Computed values

* orthorhombic GdYGa₂O₆ in Pmc2₁, neutral yttrium vacancy defect (VY), Y-rich chemical potentials: r2SCAN defect formation energy 13.7 eV
* monoclinic TlV₄O₁₀ in C2/m, neutral oxygen vacancy defect (Va(O)), O-rich chemical potentials: r2SCAN defect formation energy 2.3 eV
* monoclinic Fe₃CrV₄O₁₆ in C2, neutral iron vacancy defect (Va(Fe)), Fe-rich chemical potentials: r2SCAN+U defect formation energy 6.7 eV
* Na2CuP in Cmcm, neutral Cu vacancy, Cu-rich: r2SCAN defect formation energy 1.5 eV